Simulation summary

| Formula | Symmetry | System | Theory | Remark | Result |
|---|---|---|---|---|---|
| tetragonal BaCN$_2$(112) surface | - | - | r²SCAN | - | ionization energy 3.83 eV |
| ordered In$_{0.25}$Al$_{0.75}$Sb | Pmc2$_1$ | Zn$_{\mathrm{Al}}$ defect | the study of a defect (r2SCAN, against HSE06's band edges) | - | defect formation energy at mid-gap under the most favorable growth conditions -0.27 eV |
| V$_{20}$PTe$_{15}$ | Pm | - | PBEsol | the magnetic order is undecided | maximum on-site magnetic moment 0.89 μB; magnetization 0.00 T; absolute spin polarisation at the Fermi level 4 %; magnetic energy difference ΔE = E$_{other}$ − E$_{FM}$ (lowest-energy other order) -11 meV per magnetic atom |
| W$_3$AlSi | P4/nmm | - | r²SCAN | - | modulus of rigidity 146 GPa; Young's modulus of elasticity 364 GPa |
| ordered CsBa$_{0.5}$Sr$_{0.5}$SiTe$_3$ | C2 | - | HSE06 | - | calculated lowest direct bandgap 2.72 eV; bandgap calculated with spin–orbit coupling (SOC) 2.61 eV |
| La$_2$Zn$_2$O$_5$ | Pnma | - | TASK | - | calculated smallest vertical gap minus fundamental gap at the TASK level 0.00 eV |
| NbO(AsO$_4$) | P2$_1$/c | - | DD-r2SCANH with spin-orbit coupling | - | minimum direct energy gap less the fundamental gap with the dielectric-dependent hybrid DD-r²SCANH 0.00 eV |
| MgRh2IrSnGe | Pnma | - | r²SCAN | - | volumetric mass density 10.33 g/cm^3; cohesive energy 4.91 eV per atom; N(E$_F$) 0.406 per eV per atom |
| RhIn$_{13}$Bi$_{13}$ | R3 | - | r2SCAN+rVV10 | - | formation energy 0.01 eV per atom |
| BeAl2O4 | Pnma | (121) surface | r²SCAN | - | surface energy σ 2.02 J/m2 |
| Cs2PdGeO4 | P42/m | (201) surface | r²SCAN | may be polar | surface energy σ 0.40 J/m2 |
| La6Mg5Be7P6N24 | P1 | - | an estimate of Ce³⁺'s light (r2SCAN+U ΔSCF and a learned potential's force constants) | - | estimated Stokes shift for trivalent cerium 0.31 eV; estimated FWHM of each of the two Ce³⁺ emission bands at 300 K 240 meV |